DFT results

Ho5Sb3 in P63/mcm, #193
functional: r²SCAN
volume: 26.8 Å³/atom

PrMg5 in P6/mmm, #191
functional: r²SCAN
remark: 4f moments left out
net moment: 0.00 μB/atom

(010) ScNb2O6 surface in P21/c, #14
functional: r²SCAN
surface energy: 0.97 J/m2

CsAg3Cu4Al8Te16 in I-4, (100) surface
functional: r²SCAN
surface energy: 0.37 J/m2

CrTiNbO6 in Pc, #7
functional: r2SCAN+U+rVV10
energy of formation: -2.93 eV/atom

alpha-Zr in P63/mmc, #194
functional: r2SCAN+rVV10
energy of formation: 0.01 eV/atom

MnPt2Se6 in P-31m, #162
functional: r2SCAN+rVV10
density: 8.03 g/cm³
energy above competing phases: 23 meV/atom
cohesive energy: 4.05 eV/atom
states at Fermi level: 0.18 per eV per atom

ilmenite MgSnO3, ion: Cu, by: interstitial, directions: 1
functional: r2SCAN (on a learned potential's structures, which DFT didn't relax again where its forces were small, with any size correction from that potential's own relaxations)
migration barrier for interstitial Cu along the easiest path: 1.127 eV

(010) CrB-type LaGa surface
functional: r²SCAN
remark: on (010), next to Ga and La
barrier to splitting adsorbed CO2 in r2SCAN: 0.72 eV
transition-state energy for splitting CO2 in r2SCAN: -1.77 eV

ZnNi2S4 in Fd-3m, #227
functional: r²SCAN
density: 4.48 g/cm³
energy above competing phases: 87 meV/atom
cohesive energy: 3.74 eV/atom
states at Fermi level: 0.40 per eV per atom

PdNb2O6 in C2/c, #15
functional: r2SCAN+U+rVV10
volume: 14.6 Å³/atom

TaNb4C4 in Cm
functional: r²SCAN
net moment: 0.00 μB/atom